an isolated Pd atom on pristine W2N(001) (tetragonal, prototype β-Mo2N) was studied in transition-state theory on r2SCAN+rVV10 with rev-vdW-DF2's prefactor (remark: this method missed its lab check on barriers; the slab's magnetism may be an artefact; the surface is metastable, as it has a lower form), where its Γ_hop per path in the second easiest direction at 25 °C equals 3.7e-12 s⁻¹, its Γ_hop per path in the second easiest direction at 100 °C equals 2.6e-07 s⁻¹, its Γ_hop per path in the second easiest direction at 250 °C equals 0.089 s⁻¹ and its Γ_hop per path in the second easiest direction at 400 °C equals 100 s⁻¹.
one Ta atom on free-standing pristine monolayer h-BN, at 6% biaxial tension (where it lands) was studied in r2SCAN+rVV10, where its Bader effective charge of Ta, positive for electron loss equals 0.61 e, its site-projected moment of Ta (Hirshfeld scheme) equals 2.47 μB, its total spin magnetic moment equals 3 μB, its minimum Ta–B distance equals 2.20 Å and its minimum Ta–N distance equals 2.39 Å.
Within r2SCAN-D4/SMD//B3LYP-D4, the oxidative attack of H2SO5 on the Si–Si bond of Si(SiH3)3–SiH3 (a cluster representing silicon) in water (microsolvated by 3 additional waters, 1 M etchant with its components preassociated, oxidation in a single step) (remark: this method missed its lab check) is found to have a ΔG_RC relative to isolated reactants (T = 25 °C) of 36.7 kJ/mol, a ΔG_TS relative to separated reactants, 2 Si-O bond formations, Si-Si scission, O-O scission and transfer of 2 H, 25 °C of 92.7 kJ/mol and a relative Gibbs energy of the post-reaction complex (25 °C, separated reactants as zero) of -427.6 kJ/mol.
Within LDA, Al-doped zinc-blende Zn0.67Mg0.33O (4.17% of cation sites) with 2.08% compensating cation vacancies (zero stress, one Zn29Mg16Al2O48 special quasirandom structure (SQS)) (remark: the same calculation in HSE06 missed its lab check) is found to have a computed bandgap energy (counting any defect levels) of 1.2 eV.
an unsupported (110) nanosheet comprising 6 cationic layers of t-HfO2 (P42/nmc) (1 O replaced with 1 NH per face per 26 Å² surface unit cell, indices based on a 3.6 × 3.6 × 5.2 Å unit cell) was studied in LDA on r2SCAN+rVV10 geometries (remark: not checked against measurements; the film left that phase as it relaxed, and what it became depends on the search; the bare film was held to its symmetry), where its E_sub per O replaced by NH (referenced to the clean slab, NH3 consumed, H2O formed, negative if favored) equals -0.184 eV.
Within ωB97X-V, an intermediate of the gas-phase ligand exchange NiCl2 + AlI3 → NiClI + AlClI2 (triplet, with both the old and the new bonds) is found to have a Ni–Cl distance (bond broken in the reaction) of 2.41 Å, a Mayer bond order (MBO) of the Ni–Cl bond cleaved during the reaction of 0.46, an Al–I distance (bond broken in the reaction) of 2.57 Å, a Mayer bond order (MBO) of the Al–I bond cleaved during the reaction of 0.83, a r_Ni–I (bond formed during the reaction) of 2.71 Å and a Mayer bond order of the Ni–I bond formed in the reaction of 0.55.
Au on Si's site next to interstitial O in diamond cubic Si (Fd-3m) (net spin 0 μB at charge +1 and 1 μB at charge 0) was studied in DD-r2SCAN (remark: from an extrapolated curve; such barriers missed their lab check, and real ones can be far lower), where its E_b,n (classical, CC diagram, q = +1 before capture) equals 1.63 eV.
the reaction O3* → O2* + O* on Ir(111) precovered with 1.2 (EtCp) per nm² (1.61 nm² cell) was studied in harmonic transition-state theory on RPBE//rev-vdW-DF2 (remark: no saddle, as the path falls straight to the products), where its log10(k_rev/s⁻¹) at 300 °C, per site at unit coverages equals -4.3 and its log10 of the probability of reaction per impinging gas molecule at 300 °C, provided the layer does not block it equals 0.0.
An ordered substitutional alloy with Ti occupying 1/16 of the Ge sites in Ge (Fd-3m) (cell formula Ge15Ti, SG F-43m, charge 0, shear plane (111), shear direction [11-2], other σ_ij = 0) was studied in RPBE, where its τ_true at shear strain γ = 1.4% equals 0.37 GPa, its τ_true at shear strain γ = 3.5% equals 0.92 GPa, its τ_true at shear strain γ = 7% equals 1.78 GPa, its τ_true at shear strain γ = 10.5% equals 2.53 GPa, its τ_true at shear strain γ = 14% equals 3.12 GPa and its τ_true at shear strain γ = 17.5% equals 3.53 GPa.
Within HSE06 on r2SCAN geometries, an O atom (bonded to 3 In and 1 Zn; 2.57 Å from the defect) at interstitial H (charge -1; as H on metal; nearest metals In at 1.9 Å, In at 2.0 Å, Zn at 2.5 Å, In at 3.0 Å and In at 3.6 Å) in In-Ga-Zn oxide (amorphous, 10:1:1 metal atomic ratio) (remark: such values missed their lab check; a learned potential made the glass; usually not the lowest form at this charge) is found to have an electric quadrupole coupling constant C_Q of the O-17 nucleus of -3.54 MHz.
Zn substituting for Al at the Σ3 (111)[1-10] symmetric tilt grain boundary in CsCl-type NiAl (1.76 solute atoms per nm²) was studied in RPBE (remark: not checked against measurements; the solute's site lies off the boundary plane), where its segregation energy from the same sort of site in bulk NiAl (negative if bound) at the most stable site equals 0.03 eV.
A nearest-neighbor O_i–Hf_Si pair in low quartz (SiO2) (most stable geometry for each charge state) was studied in HSE06 (remark: depends on the cell's size; not checked against measurements), where its relaxation volume of the defect with charge -2, electron chemical potential at the VBM equals 47.1 Å^3, its relaxation volume in charge state -2 with the Fermi level at the conduction band minimum equals 13.4 Å^3, its slope of defect formation energy vs. (001) biaxial tensile strain, charge state -2, Fermi level at VBM equals -247 meV/%, its strain derivative of the defect formation energy for uniaxial stress along [100] (tensile strain positive), charge state -2, E_F at the VBM, minimum over defect orientations equals -141 meV/% and its upper limit over orientations of the formation energy vs. tensile strain slope, uniaxial stress along [100], charge -2, Fermi energy at the valence band edge equals -99 meV/%.
An O atom (bonded to 4 In; 3.73 Å from the defect) at an O vacancy holding one H (charge +1; as H on metal; the missing O was bonded to 4 In; nearest metals In at 2.1 Å, In at 2.2 Å, In at 2.3 Å, In at 2.8 Å and In at 3.8 Å) in amorphous In-Ga-Zn oxide (In:Ga:Zn = 4:1:1) was studied in r2SCAN (remark: such values missed their lab check; a learned potential made the glass), where its electric quadrupole coupling constant C_Q of the O-17 nucleus equals -1.35 MHz and its EFG tensor asymmetry equals 0.52.
Within r2SCAN with HSE06 band edges, Cr on Ga's site in Ga3AlP4 (P-43m) (an ordered alloy, with the pure elements as reservoirs) (remark: not checked against measurements) is found to have a defect formation enthalpy with the Fermi energy at midgap of 1.64 eV and a stable charge state q at midgap E_F of 0.00 e.
Within r2SCAN, an O atom (bonded to 2 In and 2 Ga; 2.32 Å from the defect) at an O vacancy (charge +2; the missing O was bonded to 3 In; nearest metals In at 2.3 Å, In at 2.6 Å, Ga at 2.9 Å, In at 3.3 Å and Ga at 3.4 Å) in amorphous In-Ga mixed oxide with a molar In-to-Ga ratio of 2:1 (remark: not checked against measurements; a learned potential made the glass; without the cell's charged background, about 0.2 eV higher per unit of positive charge; with the core hole its sign may differ) is found to have an initial-state chemical shift of the O 1s binding energy from its mean in the defect-free film of 0.56 eV and an O 1s binding energy shift in the initial-state approximation, relative to the same atom without the defect of 0.22 eV.
Within rev-vdW-DF2, the band of the antisymmetric C-H stretch of CH3 bonded to C (the higher in wavenumber of 2 such; one mode per cell) at the reacting site after the step EtSH → SEt* + H* (EtSH dissociates at a bond to H) on uncovered (111) face of copper (in-plane cell area of 0.9 nm²) (remark: not checked against measurements; the product may have lower forms) is found to have an infrared intensity I_⊥ (per cell, field perpendicular to the surface plane) of 1.5 km/mol.